## c-silicon, point defect Pd_Si, charge +1, spin 1/2, about C3v symmetry, nucleus: Si with 4 Si at 2.35 to 2.36 Å, 5.85 Å from the atom with the most spin, mean of 3 alike
r2SCAN on HSE06 geometries results
remark: the isotropic part lacks core polarization
Si-29 contact hyperfine constant: -8.31 MHz
anisotropic part b of the silicon-29 hyperfine interaction (where A∥ = a + 2b): -1.66 MHz